{"compound": "monoclinic SiCO4", "space_group": "C2", "method": "HSE06@PBE", "calculated electronic band gap [eV]": 6.89}
{"compound": "tetragonal AlGa2N3", "space_group": "I-4m2", "method": "PET-OMAD-S+D3(BJ) (machine-learned potential)", "compression modulus [GPa]": 193}